Computed values

r²SCAN run on Mg2SnSiN4 (#121) finished: Mg c-axis RMS displacement at 298 K = 0.066 angstrom, Mg RMS displacement ⊥ c at 298 K = 0.070 angstrom, Sn c-axis RMS displacement at 298 K = 0.062 angstrom, Sn RMS displacement ⊥ c at 298 K = 0.059 angstrom, Si c-axis RMS displacement at 298 K = 0.057 angstrom, Si RMS displacement ⊥ c at 298 K = 0.056 angstrom
r²SCAN+U run on AgMnF6 (#2) finished: constant-volume specific heat capacity at 298 K = 0.588 J g⁻¹ K⁻¹
r²SCAN + SOC run on Ag2CuAsO4 (P1) (remark: The undoped crystal's own electrons and holes change the coefficient by 10 μV/K or more up to 10¹⁸ per cm³ at 300 K, up to 10²⁰ at 600 K and up to 10²¹ at 900 K, and the second set's often at heavier doping and lower temperature too. Those values, of which some even have their sign reversed, hang on the gap, and on giving electrons and holes the same relaxation time. r2SCAN usually makes a gap too narrow. HSE06 gives these bands a gap of 1.07 eV) finished: intrinsic σ/τ along the most conductive axis at room temperature = 0.018 ×10¹⁸ per Ω m s, intrinsic σ/τ along the most conductive axis at 600 K = 0.95 ×10¹⁸ per Ω m s, intrinsic σ/τ along the most conductive axis at 900 K = 4.2 ×10¹⁸ per Ω m s, σ2/τ (undoped, 300 K) = 0.0091 ×10¹⁸ per Ω m s, σ2/τ (undoped, 600 K) = 0.48 ×10¹⁸ per Ω m s, σ2/τ (undoped, 900 K) = 2.2 ×10¹⁸ per Ω m s
r²SCAN run on Ca3Mg2Cu2As4 (#164), temp. 300 K finished: size of cubic forces relative to harmonic forces in per cent for classical thermal motion = 20, percent 4-phonon contribution to τ⁻¹ of heat-carrying phonons = 7, percentage of κ_lat carried by phonon coherences = 4